Simulation summary

potassium iron(II) fluoride [Pm-3m, no. 221], $\mathrm{Ba_{K}}$, 1/8 substitution by GGA-PBEsol => substitution energy -1.13 eV